Calculated properties

[HSE06's gap, shifted by Allen-Heine-Cardona theory (PBEsol) and a learned potential's expansion (of a structure that only it relaxed)] antifluorite Na₂Po: calculated energy gap (T = 300 K) = 1.76 eV
[HSE06's gap, shifted by Allen-Heine-Cardona theory (PBEsol) and a learned potential's expansion (of a structure that only it relaxed)] K₂PdF₄ (space group P4/mmm): calculated energy gap (T = 300 K) = 2.51 eV